DFT-r2SCAN gives an interstitial Cl atom in Pd (Fm3̄m, no. 225) (P_HCl = P_H₂ = 1 bar, solid solution only, compounds not considered) (remark: not checked against measurements; run without spin, though r2SCAN would give the crystal moments) a log10 of the equilibrium concentration of dissolved Cl in atoms per host atom at 100 °C of -60.4, a log10 of the equilibrium concentration of dissolved Cl in atoms per host atom at 400 °C of -35.9 and a log10 of the equilibrium concentration of dissolved Cl in atoms per host atom at 800 °C of -24.4. optB88-vdW//r2SCAN+rVV10 gives methoxo(methyl)bis(methylcyclopentadienyl)hafnium adsorbed on a full inhibitor layer of acetic acid (bound by AcOH + OH* → C2H3O2* + H2O; 6.7 per nm²) on a-HfO₂ with an OH site density of 6.7 sites/nm² (slab cell with a surface area of 1.19 nm²) (remark: not checked against measurements; one patch of a glass that a learned potential made) a molecular adsorption energy (negative if bound) of -1.15 eV. LAK on r2SCAN geometries predicts that a Zn atom (neighbours O at 1.93, 1.94, 1.95 and 2.05 Å; nearest metal Zn at 2.86 Å; 5.04 Å from the defect) at an O vacancy (charge +1; the missing O was bonded to 2 Ga and 1 Zn; nearest metals Ga at 1.8 Å, Zn at 2.1 Å, Ga at 2.6 Å, Zn at 3.2 Å and Ga at 3.5 Å) in amorphous GaZnO_x (Ga/Zn = 1/1) (remark: not checked against measurements; a learned potential made the glass; the isotropic part lacks core polarization; this form is never the stable one in HSE06) has an isotropic part of the ⁶⁷Zn hyperfine interaction of 13.2 MHz, a ⁶⁷Zn HFC tensor principal value of least magnitude of 11.6 MHz, a zinc-67 principal hyperfine parameter A of intermediate magnitude of 12.5 MHz and a ⁶⁷Zn HFC tensor principal value of greatest magnitude of 15.4 MHz. DFT-r2SCAN predicts that an O atom (bonded to 2 In and 2 Zn; 1.88 Å from the defect) at an O vacancy (charge +2; the missing O was bonded to 3 In and 1 Zn; nearest metals Zn at 1.9 Å, In at 2.1 Å, In at 2.4 Å, In at 2.9 Å and In at 3.3 Å) in amorphous In-Zn oxide (In:Zn = 2:1) (remark: not checked against measurements; a learned potential made the glass; includes a lasting rearrangement of the glass; without the cell's charged background, about 0.2 eV higher per unit of positive charge; with the core hole its sign may differ) has an O 1s binding energy shift in the initial-state approximation, relative to the O mean in the pristine film of 0.03 eV and a defect-induced initial-state shift in the O 1s binding energy of the same atom of 0.21 eV. DFT-r2SCAN gives interstitial H in amorphous In-Ga-Zn-O with an In:Ga:Zn atomic ratio of 2:3:1 (O-Ga1Zn2 sites, averaged) (remark: a learned potential made the glass; not checked against measurements) a relative energy with respect to the average oxygen site, charge +1 of -0.31 eV. DFT-HSE06 gives O-site C next to an interstitial Cu atom in low quartz (SiO₂) (charge +1, spin 1, about C1 symmetry, nucleus: O with 2 Si at 1.61 to 1.62 Å, 2.7 Å from the atom with the most spin) (remark: the ground state is unsure) a principal component of A(¹⁷O) with the smallest absolute value of -8.83 MHz, an oxygen-17 hyperfine interaction tensor eigenvalue with the middle absolute value of -9.66 MHz, a largest-magnitude principal value of the ¹⁷O hyperfine tensor of -16.4 MHz and a core-polarization contribution to the ¹⁷O isotropic hyperfine coupling constant of 1.95 MHz. optB88-vdW//r2SCAN+rVV10 predicts that the reaction Ru(EtCp)2 → C14H17Ru* + H* (by C-H scission, on the surface's metal atoms; Ru(EtCp)2 = bis(ethylcyclopentadienyl)ruthenium) at a full inhibitor layer of butanal (bound by butanal → C4H7O* + ½ H2; 5.6 per nm²) on bare TiN(100) slab (slab cell with a surface area of 1.78 nm²) (remark: not checked against measurements) has an energy of the adsorbed products relative to the separated reactants of 2.01 eV. DFT-HSE06 gives B on Si's site next to a vacancy of O in Si2N2O (Cmc21) (charge 0, spin 1/2, about C1 symmetry, nucleus: B with 3 N at 1.47 to 1.48 Å, part of the defect, 3.75 Å from the atom with the most spin) a ¹¹B quadrupolar coupling constant C_Q of 3.33 MHz, an electric field gradient asymmetry parameter of 0.06, a Voronoi spin population of the atom of 0.023 electrons and a net p-electron spin within the atom's projector augmented-wave sphere of -0.001 electrons.